[B3LYP-D4/C-PCM with no outer waters] aqueous [SeO2(OH)2] complex, tetrahedral shape, 2S + 1 = 1: largest harmonic wavenumber = 3656 1/cm
[harmonic transition-state theory on r2SCAN+rVV10//rev-vdW-DF2] the reaction CHNHC* → CHNC* + H* on Ru(10-11) (remark: the same calculation in rev-vdW-DF2 missed its lab check on barriers): log10 of the forward rate constant in s⁻¹ at 200 °C = 3.2, log10 of the forward rate constant in s⁻¹ at 300 °C = 5.0, log10 of the forward rate constant in s⁻¹ at 400 °C = 6.3, log10 of the reverse rate constant in s⁻¹ at 300 °C, per site at unit coverages = 1.9
[RPBE on rescaled r2SCAN geometries] Nb1 Si2 (P6222), freestanding 0.66 nm (0001) film, 3-atomic-layer film with current flowing along [11-20] at 300 K (remark: not checked against measurements): ballistic Landauer conductance per unit width at μ − EF = -0.2 eV = 5.77 G₀/nm, ballistic Landauer conductance per unit width at μ − EF = -0.1 eV = 4.33 G₀/nm, ballistic Landauer conductance per unit width at μ − EF = +0.1 eV = 4.98 G₀/nm, ballistic Landauer conductance per unit width at μ − EF = +0.2 eV = 5.40 G₀/nm
[r2SCAN-D4//ωB97X-D3(BJ)] gaseous Mg(NH2)(OtBu), name: amido(tert-butoxo)magnesium (remark: not checked against measurements): VIE = 8.03 eV, IP_ad (cation rearranges during geometry optimization) = 8.10 eV, adiabatic electron affinity (EA_a) = 0.46 eV, E(neutral) − E(anion) at the anion's equilibrium geometry = 1.20 eV
[r2SCAN-D4/SMD//B3LYP-D4] aqueous-phase Si–Ge bond scission by HF2⁻ in the Si(OSiH3)2(GeH3)-GeH3 model cluster for SiGe under native oxide, 3 extra explicit H2O, [etchant] = 1 M, associative pathway (remark: this method missed its lab check): free energy of the product complex with respect to the isolated reactants at 25 °C = -96.4 kJ/mol
[ωB97X-D3(BJ)] the product complex of the gas-phase ligand exchange SiH3N(CH3)2 + Zn(C2H5)2 → SiH2(CH2CH3)(N(CH3)2) + ZnH(C2H5), singlet: Si-H internuclear distance for the bond broken in going from reactants to products = 3.30 Å, Mayer bond order of the reaction's scissile Si–H bond = 0.00, Zn-C internuclear distance for the bond broken in going from reactants to products = 3.78 Å, Mayer bond order of the reaction's scissile Zn–C bond = 0.00, Si-C internuclear distance for the bond formed in going from reactants to products = 1.87 Å, Mayer bond order of the Si–C bond formed in the reaction = 1.09
[optB88-vdW//r2SCAN+rVV10] β-Si3N4(0001) with surface group densities of 6.0 nm⁻² (OH) and 6.0 nm⁻² (NH), reaction O-H* + MoO2Br2 → O-MoOBr2(OH)*, A = 1.50 nm² per cell (remark: not checked against measurements; the slab has a lower form): E(adsorbed products) − E(separated reactants) = -0.56 eV
[r2SCAN + T-matrix and Boltzmann transport] diamond cubic Si (Fd-3m), Gd on Si's site, charge +1, Gd relaxed off the site, no free-carrier scattering, 1e20 defects/cm³ (remark: this method missed its lab check on dopants that give free carriers): lattice thermal conductivity κL at 300 K for a boundary mean free path of 20 nm = 11.5 W/m·K, lattice thermal conductivity κL at 300 K for a boundary mean free path of 100 nm = 19.3 W/m·K, lattice thermal conductivity κL at 300 K for a boundary mean free path of 1000 nm = 25.5 W/m·K
[ωB97X-D3(BJ)] gaseous Pt(C2H4)(CO)2, name: dicarbonyl(ethylene)platinum: zero point energy (ZPE) = 1.918 eV
[dielectric-dependent r2SCAN hybrid on r2SCAN geometries] Ga1 N1 (P63mc), Si substituting for Ga at a c-type threading screw dislocation (TSD), Burgers vector b = [0001], ξ ∥ [0001], most stable core structure found, defect spacing of 10.4 Å along the dislocation line (remark: the same calculation in r2SCAN missed its lab check in Si): binding energy to the dislocation in charge state +1 (positive = attractive) = 0.48 eV
[HSE06] free-standing single layer of 1T-ZrSe2 with one adsorbed hydrogen atom (remark: a charge is only barely stable): charge state with the lowest formation energy at midgap EF = 1 e, most positive thermodynamically stable charge = 1 e, lower end of the range of stable charges = -1 e
[r2SCAN] amorphous InGaZnO4, O atom (bonded to 1 In, 1 Ga and 2 Zn; 3.00 Å from the defect) at interstitial H (charge +1; as a hydroxyl; nearest metals Ga at 2.4 Å, Zn at 2.5 Å, In at 2.7 Å, Ga at 2.8 Å and In at 3.1 Å) (remark: not checked against measurements; a learned potential made the glass; without the cell's charged background, about 0.2 eV higher per unit of positive charge; with the core hole its sign may differ): initial-state O 1s core-level shift (CLS) from the mean O binding energy in the defect-free film = 0.12 eV, O 1s BE shift (initial state only, same atom, defective minus pristine) = 0.09 eV
[ωB97M-V/C-PCM//B3LYP-D4] breaking of the Si-N bond by F⁻(aq) in silicon nitride modeled as the cluster Si(OH)3-NHSi(OH)3, 3 extra explicit H2O, [etchant] = 1 M, associative pathway (remark: this method missed its lab check): free energy of the product complex with respect to the isolated reactants at 25 °C = -22.5 kJ/mol
[PBEsol + Landauer transport] CsCl-type NiAl Σ3 (111)[1-10] symmetric tilt boundary with Ti replacing Al, solute coverage 1.76 atoms/nm² (remark: the same calculation in r2SCAN missed its lab check on pure metals' clean boundaries; may not be converged): increase in resistance-area product over the clean boundary = 0.128 fΩ m², areal resistance = 0.808 fΩ m², average electron reflection coefficient = 46.7 %, G/A (Landauer) = 0.5782 ×10¹⁵ S/m²
[DLPNO-CCSD(T)/CBS//B3LYP-D4 plus ωB97M-V/SMD solvation with no outer waters] the aqueous equilibrium [WO4]²⁻ + H2O2 ⇌ [WO3(O2)]²⁻ + H2O, ligand, in any protonation state: peroxide (remark: not checked against measurements, and ωB97M-V/SMD's mean absolute error on binding constants is 8.1 log units): decimal logarithm of the equilibrium constant K at 25 °C = 4.1
[CCSD(T)//PBE0-D3(BJ)] gas-phase reaction Al(acac)(CH3)2 → Al(acac)(CH3) + CH3, acac: acetylacetonate (remark: not checked against measurements): ΔH_rxn at 298 K = 321.5 kJ/mol
[PBEsol on r2SCAN+rVV10 geometries] unsupported (111) nanosheet comprising 5 cationic layers of orthorhombic Pbcn-Hf0.5Zr0.5O2, cations ordered in alternating Hf and Zr planes, 2 H2O added to each face of the 48 Å² surface cell, Miller indices for a 4.9 × 5.7 × 5.2 Å cell (remark: not checked against measurements): ΔE vs. bulk m-phase (P21/c) and free H2O at 0 K = 192.0 meV per cation, parent bulk phase energy with the monoclinic (P21/c) bulk set to zero = 146.2 meV per cation
[r2SCAN+rVV10] 180° DW on (100) in tetragonal Pb0.667Sr0.333TiO3, one randomly generated configuration with 180 sites (remark: not checked against measurements): domain wall energy = 65 mJ/m²
[r2SCAN-D4//ωB97X-D3(BJ)] gas-phase dissociative electron attachment e⁻ + TaCl4(OiPr) → TaCl3(OiPr)⁻ + Cl (remark: not checked against measurements): thermochemical threshold at 0 K = 2.68 eV
[HSE06 on r2SCAN geometries] amorphous In-Ga-Zn oxide (In:Ga:Zn = 1:3:6), Zn atom (bonded to 5 O; 3.73 Å from the defect) at an O vacancy holding two H (charge 0; as two H on metals; the missing O was bonded to 1 In, 1 Ga and 2 Zn; nearest metals Ga at 1.8 Å, Zn at 1.8 Å, Zn at 2.5 Å, In at 2.9 Å and Zn at 3.5 Å) (remark: such values missed their lab check; a learned potential made the glass; includes a lasting rearrangement of the glass): ⁶⁷Zn quadrupolar coupling constant C_Q = -11.5 MHz
[PBE0-D3(BJ)//ωB97X-D3(BJ)] the gas-phase dissociative electron attachment e⁻ + SiH2(AsH3) → SiH(AsH3)⁻ + H (remark: not checked against measurements; a ground state's spin is unsure): thermochemical threshold at 0 K = 2.39 eV
[ωB97M-V//ωB97X-D3(BJ)] gaseous IrCp(cod), name: (1,5-cyclooctadiene)(cyclopentadienyl)iridium: cation relaxation energy (E_relaxed − E_neutral geometry) = -0.57 eV
[harmonic transition-state theory on RPBE//rev-vdW-DF2] the reaction acac* + HCOOH* → Hacac* + HCOO* on Mo(110), Hacac: acetylacetone (enol), acac: acetylacetonate: log10 of the forward reaction rate per site in s⁻¹ at unit coverages and 200 °C = 6.9, log10 of the forward reaction rate per site in s⁻¹ at unit coverages and 300 °C = 7.9, log10 of the forward reaction rate per site in s⁻¹ at unit coverages and 400 °C = 8.5, log10 of the reverse rate constant in s⁻¹ at 300 °C, per site at unit coverages = 10.0
[PBE0-D3(BJ)//ωB97X-D3(BJ)] gas-phase reaction e + C6F14 → CF3CF2CF2CF2CF2CF2 + F⁺ + 2e, parent molecule: perfluorohexane: thermochemical threshold at 0 K = 22.53 eV
[PBEsol (partly with r2SCAN force constants) + Boltzmann transport (3- and 4-phonon scattering)] c-In2O3 (remark: not checked against measurements): κph at 300 K for monoisotopic material = 12.8 W/m·K
[r2SCAN+rVV10] amorphous hydrogenated silicon carbonitride (a-SiCN:H) containing 21 at.% hydrogen (Si46N32C26H28 model), reaction Si-N + NH3 → Si-NH2 + H-N of one molecule with one Si-N bond, one site selected as typical, initial bond length 1.81 Å, attacked Si linked to 3 N and 1 C, leaving-group N to 3 Si at 113° and 121° to the bond being broken (remark: not checked against measurements; the glass is a bond-switching model; this glass's gap and easiest reactions may be those of defects): relative energy ΔE of the reactant complex (free gas + empty glass = 0) = 0.23 eV
[optB88-vdW//rev-vdW-DF2] elementary step CH3CH* + O* → CH2CH* + OH* on W(110) (remark: the same calculation in rev-vdW-DF2 missed its lab check): transition-state energy relative to the separately adsorbed reactants = 1.43 eV
[transition-state theory on r2SCAN+rVV10] amorphous Al2SiO5, reaction Si-O + NH3 → Si-NH2 + H-O of one molecule with one Si-O bond, at one 1.66 Å bond picked as typical, with the attacked Si bonded to 4 O, and the leaving O to 1 Si and 2 Al at angles of 106° and 116° to the bond (remark: not checked against measurements; a learned potential made the glass; other bonds change too; the search is unsure in glasses with a metal; includes the molecule's move from another atom, where it may react more easily; the attacked bond doesn't fully break; no tunnelling or back reaction): base-10 logarithm of the unimolecular rate constant in s⁻¹ for reaction of the pre-reactive complex at 400 °C = -6.6, base-10 logarithm of the unimolecular rate constant in s⁻¹ for reaction of the pre-reactive complex at 900 °C = 1.9
[r2SCAN-D4//ωB97X-D3(BJ)] GaH3 + CO dissociation channel of the isolated GaH3(CO) molecule (remark: not checked against measurements): bond dissociation energy (BDE) at 0 K = 0.41 eV
[CCSD(T)//ωB97X-D3(BJ)] dissociative electron ionisation of isolated GeH2(NH3) (products: GeH2, NH3⁺, 2 e⁻) (remark: not checked against measurements): thermochemical threshold at 0 K = 11.01 eV
[r2SCAN] amorphous indium-gallium oxide (2:1 In:Ga), O atom (bonded to 3 In and 1 Ga at 1.82 to 2.38 Å), defect-free quenched configuration #2 (remark: such values missed their lab check; a learned potential made the glass; the sign means little, as η is near 1): ¹⁷O NMR quadrupolar coupling parameter C_Q = 2.89 MHz, asymmetry ηQ of the quadrupole coupling tensor = 0.99
[HSE06] one added water molecule (whole or as two hydroxyls) in amorphous In-Ga-Zn oxide (In:Ga:Zn = 2:1:3), at a site beside a void where it rests at charge 0 as two hydroxyls, with O bonded to Zn at 2.01 Å, In at 2.18 Å, In at 2.30 Å, and O bonded to Zn at 1.92 Å, In at 2.13 Å, Fermi level at the conduction band minimum, against water vapour (remark: a learned potential made the glass; not checked against measurements, and a related check on crystals missed; without dispersion; one site in one model): defect formation energy E^f[X^q] for q = 0 = -0.82 eV